First-principles data

LiGdF$_{4}$ (I4$_{1}$/a) / PBEsol, at 300 K with vibrations, on the crystal relaxed again in that / volume: 12.5 Å3/atom